Task: estimate the HSE06 hybrid DFT result for neutral V_Ir (11-fold site) in monoclinic ZrIr in P2_1/m, no. 11 (32-atom cell).
Answer: D(E) averaged from about 0.4 eV below to about 0.4 eV above EF 0.331 states/eV per atom

Task: estimate the rev-vdW-DF2 result for rhombohedral Cu5Ge in R32, no. 155.
Answer: D(E) averaged from about 0.4 eV below to about 0.4 eV above EF 0.271 states/eV per atom

Task: estimate the DFT (PBEsol) result for neutral V_Sr in tetragonal Sr4PtAg in P4/mmm, no. 123 (24-atom cell).
Answer: D(E) averaged from about 0.4 eV below to about 0.4 eV above EF 0.526 states/eV per atom

Task: estimate the r2SCAN meta-GGA result for neutral C_i in monoclinic FeIr2 in C2/c, no. 15 (48-atom cell).
Answer: D(E) averaged from about 0.4 eV below to about 0.4 eV above EF 0.948 states/eV per atom, net spin magnetisation per cell 0.002 μ_B and max. atomic spin moment ms 3.180 μ_B

Task: estimate the HSE12s result for neutral Zn_i in tetragonal YRu2Zn2C in P4/mmm, no. 123 (24-atom cell).
Answer: D(E) averaged from about 0.4 eV below to about 0.4 eV above EF 0.299 states/eV per atom

Task: estimate the DFT (PBEsol) result for Ga_As (4-fold site) in monoclinic CaPdAs2 in P2_1/m, no. 11 (1 in 16).
Answer: D(E) averaged from about 0.4 eV below to about 0.4 eV above EF 0.348 states/eV per atom

Task: estimate the DFT (PBEsol) result for neutral V_Zn in cubic ZrRhZnIn in F-43m, no. 216 (32-atom cell).
Answer: D(E) averaged from about 0.4 eV below to about 0.4 eV above EF 0.515 states/eV per atom

Task: estimate the DFT (PBEsol) result for orthorhombic Cu10AlZn3Ga2 in Amm2, no. 38.
Answer: D(E) averaged from about 0.4 eV below to about 0.4 eV above EF 0.258 states/eV per atom